{"compound": "ordered Ge0.25Si0.75", "space_group": "P2/m, No. 10", "system": "-0.5% (010) biaxial strain", "method": "optB88-vdW", "lowest zone-center optical phonon frequency (negative if imaginary) [1/cm]": 78.42}
{"compound": "rhombohedral BTO", "space_group": "R3m, No. 160", "system": "uniaxially strained by +1% along [11-20]", "method": "PBEsol", "strain-induced change in total energy [meV/atom]": 0.515, "uniaxial stress σ (positive in tension) [GPa]": 1.529}
{"compound": "Ti2CuGe", "space_group": "P4/mmm, No. 123", "system": "+1% (001) biaxial strain, out-of-plane dimension fixed", "method": "HSEsol", "mean density of states in a window of roughly ±0.2 eV centred on E_F [states/eV per atom]": 0.685, "average band velocity magnitude at E_F [10⁵ m/s]": 3.390, "strain-induced change in total energy [meV/atom]": 2.889, "mean in-plane stress σ_∥ (positive = tensile) [GPa]": 3.075}
{"compound": "CdZnIn4O8", "space_group": "R3m, No. 160", "system": "-0.8% (0001) biaxial strain", "method": "HSE06", "lowest zone-center optical phonon frequency (negative if imaginary) [1/cm]": 84.73}
{"compound": "CuPt4Al5", "space_group": "P4/m, No. 83", "method": "TPSS", "remark": "doubtful: it includes the strain energy of another functional's geometry", "enthalpy of formation [eV per atom]": -0.80}
{"compound": "Li3Lu3Zn2Ag", "space_group": "P-62m, No. 189", "method": "r2SCAN", "enthalpy of formation [eV per atom]": -0.17}
{"compound": "Hf2TaTiN2", "space_group": "Amm2, No. 38", "method": "OFR2", "mean density of states in a window of roughly ±0.2 eV centred on E_F [states/eV per atom]": 0.403}
{"compound": "CdHfO3 (cadmium hafnate)", "space_group": "R3c, No. 161", "method": "PBEsol", "maximum phonon frequency at Γ (simulation cell) [1/cm]": 757.5}
{"compound": "ordered Mo0.25W0.75", "space_group": "Immm, No. 71", "system": "+2% (010) biaxial strain", "method": "optB88-vdW", "mean density of states in a window of roughly ±0.2 eV centred on E_F [states/eV per atom]": 0.507, "average band velocity magnitude at E_F [10⁵ m/s]": 7.020, "strain-induced change in total energy [meV/atom]": 18.99, "mean in-plane stress σ_∥ (positive = tensile) [GPa]": 9.035}
{"compound": "ScBi2SbS6", "space_group": "P1, No. 1", "system": "uniaxially strained by -1.2% along [001]", "method": "r2SCAN", "lattice parameter along the a axis [Å]": 8.125, "unit-cell edge length b [Å]": 8.153, "length of lattice vector c [Å]": 8.054, "density ρ [g/cm3]": 4.898, "avg. NN distance r_NN [Å]": 2.552, "shortest S–neighbor distance in the first coordination shell [Å]": 2.457}
{"compound": "TaNbPt2Pd8", "space_group": "C2/m", "system": "+4.5% uniaxial strain along [100], other dimensions held", "method": "r2SCAN", "theoretical E_gap [eV]": 0.00}
{"compound": "In5GaAsPSb4", "space_group": "Cm, No. 8", "method": "r2SCAN", "remark": "without LO-TO splitting", "ω_max(Γ) [1/cm]": 294}